Compound	Symmetry	Method	Result
Cu2InGaSe4	I-4	DFT-r2SCAN	E_hull 4 meV per atom; E_coh 3.46 eV/atom; ρ 5.62 g cm⁻³
rhombohedral TlBiPo2	R-3m, #166	r2SCAN+rVV10	E_hull 0.0 meV per atom; E_coh 2.67 eV/atom; ρ 9.43 g cm⁻³; heat of formation with spin-orbit effects included -0.115 eV/atom
Sr2Bi2O2Te3	C2/m	r2SCAN+rVV10	E_hull 0.0 meV per atom; E_coh 4.02 eV/atom; ρ 6.67 g cm⁻³; heat of formation with spin-orbit effects included -1.487 eV/atom
tetragonal Rb2HgSnTe4	I-42m, #121	r2SCAN+rVV10	E_hull 0.0 meV per atom; E_coh 2.69 eV/atom; ρ 5.80 g cm⁻³; heat of formation with spin-orbit effects included -0.706 eV/atom